DFT results

[WC] Hf₄Ru [P-1]: density of states within about 0.4 eV of the Fermi level = 1.027 states/eV per atom
[HSE12s] ThCr2Si2-type SrCo2Si2 [I4/mmm], neutral Si-on-Co antisite, 25-atom cell: density of states within about 0.4 eV of the Fermi level = 0.247 states/eV per atom
[r2SCAN+rVV10] Y₂NiZn₇ [P-4m2], neutral V_{Zn} (site 4 of 5), 30-atom cell: density of states within about 0.4 eV of the Fermi level = 0.556 states/eV per atom
[HSEsol] Ba₅Ag₂Sn [Fmmm], neutral Agᵢ, 32-atom cell: density of states within about 0.4 eV of the Fermi level = 0.735 states/eV per atom
[PBEsol+D3] In₂GaPBi₂ [F222]: density of states within about 0.4 eV of the Fermi level = 0.132 states/eV per atom
[DFT-HSE06] CaMgAg₄Au [I-4m2]: density of states within about 0.4 eV of the Fermi level = 0.331 states/eV per atom, energy of mixing from CaMgAg5 and CaMgAu5 in the I-4m2 structure = -0.433 meV/atom
[DFT-r2SCAN] Nb₂Pd₉Zn [P4/mmm] (remark: doubtful: the average over energy may be far from the value at the Fermi level itself, and can even change the other way): density of states within about 0.4 eV of the Fermi level = 0.538 states/eV per atom
[PBEsol+U] rock-salt ZrC [Fm-3m]: density of states within about 0.4 eV of the Fermi level = 0.158 states/eV per atom
[DFT-r2SCAN] Ir₃Rh₁₅Al₁₆Ga₂ [C2/m], far pair: density of states within about 0.4 eV of the Fermi level = 0.331 states/eV per atom, interaction energy of the pair (negative for attraction) = 0.004 eV
[v2-sregTM] Ag₂V₃S₆Te [P-62m], N_{S} (4-fold site), 5.56% N: density of states within about 0.4 eV of the Fermi level = 0.419 states/eV per atom
[DFT-HSE06] Au7Cu2 [P-62m], Li substituting for Au (12-fold site), 1 in 21 (remark: doubtful): density of states within about 0.4 eV of the Fermi level = 0.238 states/eV per atom
[DFT-r2SCAN] CoIrSb₂O₈ [P-1]: density of states within about 0.4 eV of the Fermi level = 0.429 states/eV per atom